Calculated properties

HSE06 gives monoclinic Zn3Al2Se6 (C2, No. 5) a magnetization M of 0.00 Bohr magnetons per atom.